First-principles data

Q: What does r²SCAN+U+rVV10 give for the (110) surface of Bi2NiO6 (space group P42/mnm)?
A: The surface energy γ is 1.15 J m-2.

Q: What does r²SCAN give for the Y2MgGe2(010) surface (space group Cmmm)?
A: The surface energy γ is 0.93 J m-2.

Q: What does r²SCAN+rVV10 give for the (101) surface of inverse spinel Zn2SnO4 (space group Imma)?
A: The surface energy γ is 1.39 J m-2.

Q: What does r²SCAN+rVV10 give for the TiVSe4(001) surface (space group P2/m)?
A: The surface energy γ is 0.19 J m-2.